Simulation summary

When hcp Hf (space group P63/mmc) (+1.5% biaxial strain in the (10-10) plane, other dimensions held) is calculated with PBEsol, the mean nearest-neighbor separation is 3.127 angstrom, the minimum distance from Hf to its nearest neighbors is 3.127 angstrom and the maximum distance from Hf to its first-shell neighbors is 3.204 angstrom. We ran LDA on a nanosheet of GeBiSbS₄ (+3.2% biaxial strain in its plane) and found that its mean nearest-neighbor separation is 2.667 angstrom, its separation of the outermost nuclei along the surface normal is 9.495 angstrom, its minimum distance from S to its nearest neighbors is 2.513 angstrom and its maximum distance from S to its first-shell neighbors is 3.011 angstrom. We ran PBEsol on Ga₂B₃P₅ (space group Imm2, orthorhombic) (+2.4% uniaxial strain along [001], other dimensions held) and found that its mean nearest-neighbor separation is 2.068 angstrom, its minimum distance from P to its nearest neighbors is 2.004 angstrom and its maximum distance from P to its first-shell neighbors is 2.062 angstrom. When sulvanite-type TaCu₃Se₄ (space group P4̄3m, cubic) (-1.5% uniaxial strain along [111], other dimensions held) is calculated with PBE, the mean nearest-neighbor separation is 2.457 angstrom, the minimum distance from Ta to its nearest neighbors is 2.461 angstrom and the maximum distance from Ta to its first-shell neighbors is 2.461 angstrom. We ran PBEsol on ZrHfO₄ (space group Pc, monoclinic) (-2.4% biaxial strain in the (001) plane, other dimensions held) and found that its mean nearest-neighbor separation is 2.037 angstrom, its minimum distance from Zr to its nearest neighbors is 2.007 angstrom and its maximum distance from Zr to its first-shell neighbors is 2.195 angstrom. We ran r²SCAN on Si₄Ge₃C (space group P4̄3m, cubic) (+3% biaxial strain in the (001) plane, other dimensions held) and found that its mean nearest-neighbor separation is 2.197 angstrom, its minimum distance from C to its nearest neighbors is 2.070 angstrom and its maximum distance from C to its first-shell neighbors is 2.070 angstrom. When Co₄NbTa (space group F4̄3m, cubic) (-2.4% uniaxial strain along [001], other dimensions held) is calculated with PBE, the mean nearest-neighbor separation is 2.473 angstrom, the minimum distance from Ta to its nearest neighbors is 2.731 angstrom and the maximum distance from Ta to its first-shell neighbors is 2.887 angstrom. When T2-MgAl2C2 (space group P-3m1) (-2.4% biaxial strain in the (11-20) plane, other dimensions held) is calculated with PBEsol, the mean nearest-neighbor separation is 2.062 angstrom, the minimum distance from C to its nearest neighbors is 1.975 angstrom and the maximum distance from C to its first-shell neighbors is 2.169 angstrom. We ran PBE on CoKO₄ (space group I4₁/a, tetragonal) (on the lattice of KRuO4) and found that its mean nearest-neighbor separation is 1.843 angstrom and its mean Co-site bond distance (CN = 4) is 1.638 angstrom. We ran PBEsol on Ba2ZrPbO6 (space group Fm-3m) (+2% biaxial strain in the (111) plane, other dimensions held) and found that its mean nearest-neighbor separation is 2.285 angstrom, its minimum distance from Ba to its nearest neighbors is 3.001 angstrom and its maximum distance from Ba to its first-shell neighbors is 3.047 angstrom. We ran r²SCAN on Zn₄MgS₅ (space group R3m, rhombohedral) (-3.6% uniaxial strain along [11-20], other dimensions held) and found that its mean nearest-neighbor separation is 2.318 angstrom, its minimum distance from Zn to its nearest neighbors is 2.309 angstrom and its maximum distance from Zn to its first-shell neighbors is 2.325 angstrom. We ran PBEsol on Hf₂CS (space group P6₃/mmc, hexagonal) (on the lattice of Ti2CS) and found that its mean nearest-neighbor separation is 2.233 angstrom and its mean Hf-site bond distance (CN = 3) is 2.161 angstrom. We ran PBE on Zn₄Hg₄S₇Se (space group P3m1, trigonal) (on the lattice of Cd4Zn4S7Se) and found that its mean nearest-neighbor separation is 2.438 angstrom and its mean Hg-site bond distance (CN = 4) is 2.545 angstrom. We ran PBE on GaBP₂ (space group R3m, rhombohedral) (on the lattice of InBP2) and found that its mean nearest-neighbor separation is 2.186 angstrom and its mean Ga-site bond distance (CN = 4) is 2.403 angstrom. We ran r²SCAN on a sheet of WMo3SSe7 (-2% biaxial strain in its plane) and found that its mean nearest-neighbor separation is 2.486 angstrom, its separation of the outermost nuclei along the surface normal is 3.450 angstrom, its minimum distance from Se to its nearest neighbors is 2.512 angstrom and its maximum distance from Se to its first-shell neighbors is 2.530 angstrom. We ran PBE on a nanosheet of WTaO₄ and found that its mean nearest-neighbor separation is 2.052 angstrom, its separation of the outermost nuclei along the surface normal is 2.398 angstrom, its a is 2.906 angstrom, its cell length b is 5.050 angstrom and its mean O-site bond distance (CN = 3) is 2.064 angstrom. When a nanosheet of Al₆Te₃Se₂S is calculated with PBE+D3(BJ), the mean nearest-neighbor separation is 2.495 angstrom, the separation of the outermost nuclei along the surface normal is 14.82 angstrom, the a is 3.882 angstrom, the cell length b is 10.11 angstrom and the mean Al-site bond distance (CN = 4) is 2.557 angstrom. We ran r²SCAN on CdPt₂Sr₂ (space group Immm, orthorhombic) (+4.5% shear strain between [100] and [010]) and found that its mean nearest-neighbor separation is 2.903 angstrom, its minimum distance from Pt to its nearest neighbors is 2.711 angstrom and its maximum distance from Pt to its first-shell neighbors is 2.845 angstrom. When a nanosheet of PtS₂ (+1% biaxial strain in its plane) is calculated with PBEsol, the mean nearest-neighbor separation is 2.385 angstrom, the separation of the outermost nuclei along the surface normal is 2.401 angstrom, the minimum distance from Pt to its nearest neighbors is 2.385 angstrom and the maximum distance from Pt to its first-shell neighbors is 2.385 angstrom. We ran PBE on AlHf (space group P6̄m2, hexagonal) (on the lattice of TiAl) and found that its mean nearest-neighbor separation is 2.857 angstrom and its mean Hf-site bond distance (CN = 12) is 2.867 angstrom. We ran PBE+D3(BJ) on Co₂Sr₃O₅Cl₂ (space group I4/mmm, tetragonal) (+1.5% uniaxial strain along [110], other dimensions held) and found that its mean nearest-neighbor separation is 2.252 angstrom, its minimum distance from Co to its nearest neighbors is 1.834 angstrom and its maximum distance from Co to its first-shell neighbors is 1.949 angstrom. When a nanosheet of YCI (+1.2% biaxial strain in its plane) is calculated with PBE, the mean nearest-neighbor separation is 2.265 angstrom, the separation of the outermost nuclei along the surface normal is 6.883 angstrom, the minimum distance from C to its nearest neighbors is 1.325 angstrom and the maximum distance from C to its first-shell neighbors is 1.325 angstrom. When NaSrP (space group P-62m) (+1% biaxial strain in the (0001) plane, other dimensions held) is calculated with PBE, the mean nearest-neighbor separation is 3.043 angstrom, the minimum distance from Na to its nearest neighbors is 2.932 angstrom and the maximum distance from Na to its first-shell neighbors is 3.588 angstrom. We ran PBEsol on Ta2GeTe (space group Imm2) (+3% biaxial strain in the (010) plane, other dimensions held) and found that its mean nearest-neighbor separation is 2.696 angstrom, its minimum distance from Ge to its nearest neighbors is 2.635 angstrom and its maximum distance from Ge to its first-shell neighbors is 2.691 angstrom.